Simulation summary

r2SCAN meta-GGA gives TaAsO₄ in I4̄ a density of 5.99 g/cm³ and an energy above competing phases of 29 meV/atom. r2SCAN meta-GGA predicts that LiMg₃Ga₃Te₈ in P4̄ has a volume of 32.2 Å³ per atom.